Computed values

## (11-20)-oriented Ga3ZnCo4 surface (space group R-3m), 6.0 Å thick
GGA-PBEsol results
average nearest-neighbor distance ⟨d_NN⟩: 2.413 Å
distance between the top and bottom atomic planes of the slab: 4.303 Å
minimum distance between any two atoms: 2.368 Å

## Hf6O (space group P-31m)
GGA-PBEsol results
density of states within about 0.4 eV of the Fermi energy: 0.651 states/eV per atom

## CoFe4Mn (space group P3m1)
HSE06 results
density of states within about 0.2 eV of the Fermi energy: 0.687 states/eV per atom

## (1 1 0)-oriented Pt2La3Ca surface (space group Pmc2_1), 8.6 Å thick
GGA-PBEsol results
E_surf: 0.89 J/m2

## PtYbSb (space group F-43m), v_Pt^0, supercell of 24 atoms
HSE12 results
density of states within about 0.4 eV of the Fermi energy: 0.568 states/eV per atom

## SnSc2MgN4 (space group Pmm2), Ti_Sc (site 1 of 2), site fraction 1/8
HSE06 results
calculated largest eigenvalue gap in the neighborhood of the Fermi level: 1.582 eV
calculated gap between the highest occupied and lowest unoccupied levels: 0.000 eV

## CoRh2W, (100) thin film, t_film ≈ 8 Å, surface ∥ parent {0001}_hex, Cu replacing the outermost Co
HSE06 results
calculated bandgap: 0.00 eV

## Cu4LaCa2Si4 (space group Immm), v_Cu^0 (3-fold site), 33-atom supercell, referenced to the pure elements
r²SCAN results
E_form: 1.21 eV